- CoNbSi₂ (space group Pmmm): GGA-PBE (remark: without LO-TO splitting) highest zone-center phonon 406 cm⁻¹